When a (110)-oriented plumbous chloride surface (Fm-3m, no. 225) (7.3 Å film) is calculated with PBEsol, the conduction band minimum below the vacuum level is 3.44 eV.